Calculated properties

Compound; Case; Functional; Optical absorption of the free-standing film at λ = 193 nm [%]
Rb2AuCuTe2; (100) surface slab, thickness ≈ 8 Å, indices referred to the ordered cell, Cs substituted for the outermost Rb; DFT-r2SCAN; 10.24